DFT results

With GGA-PBE, we obtain for ZrTi2 (P6/mmm) a lowest optical phonon frequency at Γ (imaginary shown as negative) of 105.9 cm^-1.
With MACE-MPA-0 (machine-learned potential), we obtain for ReW3 (Pm-3n, cubic) a heat of formation of 0.02 eV atom⁻¹.
With GGA-PBE, we obtain for CoIr2PtSi4 (Pm, monoclinic) a density of states within about 0.2 eV of the Fermi energy of 0.269 states/eV per atom.
Calculations on Ge3Pt7Si5Zr (Pm, monoclinic) with DFT-LDA (remark: doubtful: it includes the strain energy of another functional's geometry) yield a heat of formation of -0.62 eV atom⁻¹.
With GFN1-xTB (tight binding), we obtain for hexagonal BN (uniaxially strained by +3% along [1-100]) an E_strain of 19.19 meV/atom and an applied uniaxial stress (σ > 0 for tension) of 22.08 GPa.
Calculations on ZnCu2 (I4/mmm) with GGA-PBEsol yield a density of states within about 0.2 eV of the Fermi energy of 0.293 states/eV per atom and an average band velocity magnitude at EF of 10.92 10⁵ m/s.
With r²SCAN, we obtain for hexagonal La2O3 (P-3m1, trigonal) ((0001)-plane biaxial strain: +1.6%, cell clamped out of plane) a directionally averaged hole effective mass (harmonic mean) of 1.892 m_0, an E_strain of 7.999 meV/atom and an average in-plane normal stress (+ tensile, − compressive) of 4.993 GPa.
Calculations on Mg3Zn5O8 (Pm) with PW91 (remark: doubtful: it includes the strain energy of another functional's geometry) yield a heat of formation of -1.93 eV atom⁻¹.
With GGA-PBE, we obtain for ordered GeS0.25Se1.75 (C2, monoclinic) (ε_biax = +1.5% in the (010) plane) a computed lowest direct bandgap of 1.738 eV.
With GGA-PBE, we obtain for SbSnV6 (Pm-3, cubic) (ε_biax = -2% in the (110) plane) a volume per atom of 14.9 Å³/atom.
With PBEsol+D3(BJ), we obtain for Zn5S3Se2 (R3m) (at 2 GPa) a directionally averaged hole effective mass (harmonic mean) of 0.361 m_0.
Calculations on Al2PAs (P3m1) (+3.6% shear strain between [1-100] and [0001]) with DFT-LDA (remark: doubtful) yield an electron effective mass of 0.31 m_0.
With TPSS, we obtain for a 2D slab of BiSbTe3 (uniaxially strained in-plane by -1.5%, normal to a shortest lattice vector) an ionization energy of 5.10 eV.
Calculations on CSi6Sn (R3m, rhombohedral) (ε_biax = +1.5% in the (0001) plane) with PW91 (remark: doubtful) yield a density of states within about 0.2 eV of the Fermi energy of 0.082 states/eV per atom.
With GGA-PBEsol, we obtain for a 2D slab of ordered In0.5Ga0.5S0.5Se0.5 (remark: doubtful) an E_vac − E_CBM of 4.47 eV.
With DFT-LDA, we obtain for ClMn2P (P3m1, trigonal) (spin-unpolarized) a density of states within about 0.2 eV of the Fermi energy of 0.975 states/eV per atom and an average band velocity magnitude at EF of 1.894 10⁵ m/s.